Calculated properties

Formula	Case	Functional	Remark	Result
Si dangling bond (backed by two Si and one Ge) with added O near the interface of SiO2 on Si0.5Ge0.5(001) strained to Si	0.8 Å deep in Si0.5Ge0.5, measured from interface 2	HISS	one site in one model; the site was built around H, so may be tight; a lower structure may be missing; the passivant also bonds to other atoms; not checked against measurements	reaction energy ΔE of passivation by atom exchange with O2 molecules, for a Fermi level in the middle of the Si0.5Ge0.5 band gap (ΔE < 0 if exothermic) -3.41 eV; passivation reaction energy (negative if exothermic) from H2O, releasing H2 (Fermi level at mid-gap of Si0.5Ge0.5) -0.65 eV
V_N–O complex near the Al2O3/GaN(0001) interface	6.2 Å deep in GaN, interface 2, N-face (000-1) GaN/Al2O3	r²SCAN	one site in one model; not checked against measurements	reaction energy ΔE of passivation by atom exchange with O2 molecules, for a Fermi level in the middle of the GaN band gap (ΔE < 0 if exothermic) -5.39 eV; passivation reaction energy (negative if exothermic) from H2O, releasing H2 (Fermi level at mid-gap of GaN) -2.90 eV